Calculations on an O atom (in C5H7HfO2; bonded to H and Hf; accepting an H bond from O, donating an H bond to O; one of 2 alike) of the adsorbed product of the step O-Hf(C5H5)(NMe2)(OH)* + H2O → O-Hf(C5H5)(OH)2* + HNMe2 (earlier: HfCp(NMe2)3 binds at O-H and loses NMe2 as HNMe2, then H2O replaces the grafted group's NMe2 with OH, releasing HNMe2) on (101) surface of α-cristobalite SiO₂ with a single-silanol density of 4.9 nm⁻² (θ = 0.61 nm⁻²) with PBEsol ΔSCF on r²SCAN+rVV10 geometries (remark: its lab check passed, but had no case like this; the product may have lower forms) yield a binding energy E_b of the oxygen 1s level with respect to the vacuum level of the surface without adsorbates (calibrated to one measured line) of 537.38 eV and an O 1s relative binding energy (substrate line set to zero) of -0.56 eV.